First-principles data

| formula | symmetry | system | functional | surface energy [J/m²] |
|---|---|---|---|---|
| LaY₃O₆ | #206 | (100) facet, terminated by half a plane of O, with half a plane of Y, Y, 2 O, half a plane of O and 2 O beneath | DFT (r2SCAN) | 1.6 |
| TbCuS₂ | #14 | (001) facet, terminated by half a plane of S, with Cu beneath | DFT (r2SCAN) | 0.7 |
| CaFeGaO₄ | #63 | (110) facet, terminated by half a plane of Ca, with 2 O beneath | r2SCAN+U | 1.1 |
| CaNiPt | #74 | (101) facet, terminated by half a plane of Ni, with Ca beneath | DFT (r2SCAN) | 1.4 |
| Bi₂MgO₄ | #12 | (31-2) facet, Bi-terminated, with O beneath | DFT (r2SCAN) | 0.5 |
| La₃Au₃Bi₄ | #220 | (110) facet, terminated by half a plane of Bi, with LaAu beneath | r2SCAN+rVV10 | 1.1 |
| CdSe | Fm-3m | (111) surface, ending in half a plane of Se over Cd | DFT (r2SCAN) | 0.5 |
| stannite Ag2CdGeSe4 | I-42m | (001) surface, ending in half a plane of Ag over 2 Se | r2SCAN+rVV10 | 0.3 |
| AgTaS3 | Cmcm | (021) surface, ending in half a plane of Ag over S | DFT (r2SCAN) | 0.3 |
| OsSbS | #14 | (001) facet, Sb-terminated, with S beneath | DFT (r2SCAN) | 1.3 |
| tusionite (MnSn(BO₃)₂) | - | (01-12) facet, terminated by half a plane of B₂O₂, with 2 O beneath | r2SCAN+U | 1.0 |
| C₆H₁₈MnN₄Se₃Sn | #2 | (001) facet, H-terminated, with 2 H beneath | r2SCAN+rVV10 | 0.1 |
| ScMgNi | #63 | (010) facet, Mg-terminated, with Sc beneath | DFT (r2SCAN) | 0.8 |
| Sc₆S₅ | #12 | (10-1) facet, Sc₆S₅-terminated, with Sc₆S₅ beneath | DFT (r2SCAN) | 0.7 |
| Pt₂Al | #62 | (210) facet, PtAl-terminated, with Pt beneath | DFT (r2SCAN) | 1.7 |
| CuC5N2H5I | P-1 | (121) surface, ending in I over H and 2 H | r2SCAN+rVV10 | 0.2 |
| C26H28CdN4O8 | P-1 | (-111) surface, ending in H over H (out of C3H), C, HO (out of H2O2N), H (out of CH3), CH2 (out of CH3), H, HO, HON (out of H2O2N), CH, H, CH2, 3 C (out of C3H), N, C3H and 3 C | r2SCAN+rVV10 | 0.2 |
| W2C | Pnnm | (100) surface, ending in half a plane of C over W | DFT (r2SCAN) | 3.1 |
| Ag2SiS3 | P21/c | (001) surface, ending in half a plane of Ag over 2 S, Ag, S, 2 Si, S, Ag, 2 S and 2 Ag | DFT (r2SCAN) | 0.2 |
| Ba₄Zr₃O₁₀ | #139 | (001) facet, O-terminated, with Ba beneath | DFT (r2SCAN) | 0.6 |
| Zr2Fe | I4/mcm | (110) surface, ending in half a plane of Zr over Zr | DFT (r2SCAN) | 1.8 |
| CsCl-type ScCo | - | (100) facet, terminated by half a plane of Co, with Sc beneath | DFT (r2SCAN) | 2.2 |
| Hf₃Fe₂Si₃ | #63 | (010) facet, terminated by 2 Hf, with 2 Si beneath | DFT (r2SCAN) | 1.9 |
| KCu₄S₃ | #123 | (001) facet, terminated by half a plane of K, with S beneath | DFT (r2SCAN) | 0.4 |